Computed values

With r2SCAN meta-GGA, we obtain for Y2Pt10Al3Ga intermetallic (Amm2, #38) a lattice constant a of 5.798 Å, a lattice constant b of 5.796 Å, a lattice constant c of 15.09 Å, a density of 14.93 g/cm³ and a mean distance to the nearest neighbour of 2.658 Å.

Calculations on SrCaSn2O6 (strontium calcium tin oxide) (Pmn2_1, #31) with SevenNet-0 (machine-learned potential) yield a volume of 13.3 Å³ per atom.

With GGA-PBEsol, we obtain for Ni2AuAl intermetallic (P4/mmm, #123) a volume of 12.7 Å³ per atom.

With HISS, we obtain for CaMg3La2Ir4 intermetallic (C222, #21) a density of states within about 0.2 eV of the Fermi level of 0.339 states/eV per atom.

Calculations on Co7Al2 intermetallic (P-3m1, #164) with BEEF-vdW yield a net moment of 1.08 μB per atom.

With r2SCAN meta-GGA, we obtain for Pt5Ni7 intermetallic (Pmmm, #47) (remark: doubtful: it includes the strain energy of another functional's geometry) an energy of formation of -0.08 eV per atom.

Calculations on tetragonal calcium titanate (I4/mcm, #140) (-1.5% [001] uniaxial strain) with r2SCAN meta-GGA yield a hole mass (harmonic mean over directions) of 1.891 m_e, an energy relative to the unstrained cell of 2.741 meV/atom and a uniaxial stress, positive in tension of -5.118 GPa.

With GGA-PBEsol, we obtain for V8Zn intermetallic (I4/mmm, #139) (-0.5% [100] uniaxial strain) (remark: doubtful: the average over energy may be far from the value at the Fermi level itself, and can even change the other way) a density of states within about 0.2 eV of the Fermi level of 1.210 states/eV per atom.